[rVV10] tetradymite-type Bi2Te2Se (R-3m), +3% uniaxial strain along [1-100], other dimensions held: lowest optical phonon at the zone centre (negative if imaginary) = 33.29 cm⁻¹
[HSE] WC-type MoN, +3.6% shear strain between [11-20] and [0001]: lowest optical phonon at the zone centre (negative if imaginary) = 466.8 cm⁻¹
[r²SCAN] NbCoO₃ (R3̄): lowest optical phonon at the zone centre (negative if imaginary) = 126.3 cm⁻¹
[r²SCAN] Na₃HF₂ (Immm), +1.6% uniaxial strain along [001]: lowest optical phonon at the zone centre (negative if imaginary) = 154.3 cm⁻¹, mean electronic relative permittivity = 2.090, long-wavelength refractive index (mean over directions) = 1.446